At the r2SCAN level, In2MgO6Sn (R3, No. 146) (at 300 K) shows a frequency below which phonons contribute 50% of κ_L of 61 1/cm and a frequency below which phonons contribute 90% of κ_L of 112 1/cm. According to r2SCAN, AgCu4(AsO4)3 (C2/c) has a maximum phonon wavenumber of 876 1/cm, a highest zone-center longitudinal optical phonon frequency of 863 1/cm, a first moment of the normalized phonon density of states of 365 1/cm, a Debye temperature from the mean phonon frequency of 701 K, a maximum phonon gap of 45 1/cm and a zero-point vibrational energy (ZPVE) of 68.0 meV per atom. According to r2SCAN, Ir7Ta (Fm-3m, No. 225) has a vibrational contribution to the free energy at 50 K of 26 meV per atom, a vibrational contribution to the free energy at 100 K of 22 meV per atom, a vibrational contribution to the free energy at 200 K of 2 meV per atom, a vibrational contribution to the free energy at 298 K of -30 meV per atom, a vibrational contribution to the free energy at 600 K of -171 meV per atom and a vibrational contribution to the free energy at 1000 K of -418 meV per atom. At the r2SCAN level, AgGaGeO4 (I-4, No. 82) shows an ordinary refractive index of 1.839 and a refractive index for light polarized along the c axis of 1.817. At the r2SCAN level, dicalcium stannate (Pbam, No. 55) shows a percentage change in lattice constant a for a volume change of 1% of 0.29, a Δb/b (%) per 1% ΔV/V of 0.43 and a percent expansion of the c axis for 1% volume expansion of 0.28. At the r2SCAN level, ordered Mg0.5Zn0.5S (Pna21, No. 33) (remark: signs depend on the cell's orientation) shows a bare electronic contribution to r33 of -0.72 pm/V, a bare electronic contribution to r42 of 0.37 pm/V, a bare electronic contribution to r51 of 0.37 pm/V, a bare electronic contribution to r13 of 0.38 pm/V and a bare electronic contribution to r23 of 0.38 pm/V. At the r2SCAN + SOC level, p-type carriers in rock-salt burnt lime (Fm-3m, No. 225) shows a (PF/τ)_max (300 K) of 19 ×10¹⁰ W/(m K² s), a (PF/τ)_max (600 K) of 55 ×10¹⁰ W/(m K² s) and a (PF/τ)_max (900 K) of 93 ×10¹⁰ W/(m K² s). At the r2SCAN level, BaO24P6Ti4 (R-3, No. 148) (at 600 K) shows a frequency below which phonons contribute 50% of κ_L of 115 1/cm and a frequency below which phonons contribute 90% of κ_L of 404 1/cm. According to r2SCAN+U+rVV10 and HSE06, F5MoN2 (Immm, No. 71) has a clamped-ion dielectric permittivity ε(∞) of 2.14, a phonon contribution to the static permittivity of 2.28, a refractive index (RI) of 1.46, a birefringence Δn of 0.034, an optical reflectivity at photon energies below E_g of 0.035 and an electronic contribution to the polarizability of 8.44 Å³ per formula unit. According to r2SCAN + SOC, p-type carriers in ordered Mg0.5Cd0.5S (R3m, No. 160) has a S (600 K, doping 1e+18 cm⁻³) of 692 μV/K, a S (600 K, doping 1e+19 cm⁻³) of 494 μV/K, a S (600 K, doping 1e+20 cm⁻³) of 299 μV/K and a S (600 K, doping 1e+21 cm⁻³) of 122 μV/K. According to PBEsol, C14 HfFe2 (P63/mmc) has an electron-phonon mass enhancement parameter λ of minority-spin carriers of 0.54 and a transport EPC parameter in the minority spin channel of 0.54. At the r2SCAN level, AlFeRhTi (F-43m, No. 216) (remark: signs depend on the cell's orientation) shows a piezo constant e14 of -0.76 C/m2. At the r2SCAN level, C3Ga2Hf5 (R-3m, No. 166) shows a Fermi-level DOS including spin-orbit effects of 0.23 per eV per atom. At the r2SCAN+rVV10 level, AgCd2InS4 (Cm, No. 8) shows a convex hull distance ΔE_hull of 27 meV per atom, a cohesion energy of 3.24 eV per atom and a calculated density of 4.85 g/cm3. According to r2SCAN, AgAl2AuO4 (P-6m2, No. 187) has a NLO coefficient d_powder of 1.52 pm/V, a d_max for E(2ω) ∥ E(ω) of 2.20 pm/V and a nonlinear optical Miller delta δ_M of 0.009 pm/V. At the r2SCAN+rVV10 and r2SCAN level, Cl6Rb3Tl (P21/c, No. 14) shows a strongest IR peak position of 240 1/cm, an intensity of the strongest IR band of 117 km/mol, a total infrared absorption intensity of 1028 km/mol and a highest polar longitudinal optical phonon frequency of 271 1/cm.